DFT results

Hf2TiPd4P4 [No. 6] / r2SCAN / average distance from the P site to its first coordination shell: 2.576 Å
In3Al2P3As2 [Cm] / r2SCAN (remark: doubtful: the result may have an error that comes from the set-up or the analysis) / average distance from the P site to its first coordination shell: 2.445 Å
Ga4AlBP4Sb2 [No. 8] / r2SCAN / average distance from the P site to its first coordination shell: 2.280 Å
C7H3F2P [No. 11] / r²SCAN+D3(BJ) / average distance from the P site to its first coordination shell: 1.547 Å
Pt2PN3 [P21] / r2SCAN / average distance from the P site to its first coordination shell: 1.631 Å